Computed values

When C on Ga's site near the interface of Al2O3 on cation-terminated In0.5Ga0.5As(001) (2.9 Å into the In0.5Ga0.5As from interface 1, the upper cation-terminated (001) face of In0.5Ga0.5As against Al2O3) is calculated with HSE06 (remark: one site in one model; one charge is only metastable; includes a wider rearrangement of the stack; the defect moves or rebonds away from this site; this method missed its lab check), the ε(+2/+1) − E_VBM, In0.5Ga0.5As is -0.27 eV, the ε(+1/0) − E_VBM, In0.5Ga0.5As is 0.91 eV, the ε(+1/-1) − E_VBM, In0.5Ga0.5As is 0.90 eV and the ε(0/-1) − E_VBM, In0.5Ga0.5As is 0.89 eV.
We ran TASK on an In vacancy near the interface of pseudomorphic In0.5Ga0.5As on InP(001) (0.8 Å into the InP from interface 1, at a site bonded to 2 As + 2 P) (remark: one site in one model; the defect moves or rebonds away from this site; not converged with the cell's size; the same calculation in HSE06 missed its lab check) and found that its ε(+1/-2) − E_VBM, In0.5Ga0.5As is 0.32 eV.